Simulation summary

When PdCs8I6 (I4/mmm) is calculated with hybrid DFT (HSE06), the computed direct band gap is 1.91 eV and the computed Eg^SOC is 1.84 eV.

We ran HSE06, as a correction to r²SCAN+rVV10 on the (100) surface of AlAsS4 (P21/c) and found that its HSE06 ionization potential of the most stable surface is 6.85 eV and its EA (HSE06) is 4.07 eV.

When RuW (P-3m1) is calculated with DFT (r2SCAN), the net spin moment is 0.00 μB/atom.

We ran DFT (r2SCAN) on Be3Ru (P6_3/mmc) and found that its formation energy per atom is -0.33 eV/atom.

When Sc2CBr (P6_3/mmc) is calculated with DFT (r2SCAN), the shear modulus of elasticity is 64 GPa and the Young's modulus E is 155 GPa.

We ran hybrid DFT (HSE06) on Li2TiN2 (I41/acd) and found that its computed electronic band gap is 2.58 eV.

When MoSi2O7 (Cc) is calculated with DFT (r2SCAN), the computed electronic band gap is 3.79 eV.

We ran r²SCAN+rVV10 on Ba4Bi2S7 (R-3m) and found that its V/N is 29.8 A^3/atom.

We ran r²SCAN+U on TiAl2NiO6 (R3) and found that its largest site-resolved magnetic moment is 1.68 μB, its saturation magnetization is 0.00 T and its energy change from FM to the most stable non-FM ordering is -1.5 meV per magnetic atom.

We ran r²SCAN+D4 on MoV2O8(0001) surface (P-3m1) and found that its ionization potential is 9.09 eV.

We ran DFT (r2SCAN) on GaNi6Ge2Sb (P2_1/c) and found that its shear modulus of elasticity is 62 GPa and its Young's modulus E is 166 GPa.

We ran r²SCAN+rVV10 on YI3 (R-3) and found that its formation energy per atom is -1.62 eV/atom. Measurements on YI3 (R-3) find a formation enthalpy of -598 kJ/mol (298 K).